DFT results

Compound & System & Functional & Mean distance from Si to 2 O neighbours (for the defect's Si) [Å] \\
\hline
monoclinic hafnia & silicon replacing hafnium paired with sulfur replacing oxygen, charge 0, at a 4-fold site of O, C1 symmetry & PBEsol at r²SCAN's lattice & 1.693 \\